Calculated properties

Compound	Symmetry	Functional	Result
Ba$_2$NiF$_6$	Cmce	r2SCAN+U	ΔE$_f$ -3.48 eV per atom
SrCaFeO$_4$	I4mm	DFT (r2SCAN)	avg. spin mag. moment per Fe (own + induced) 3.77 μB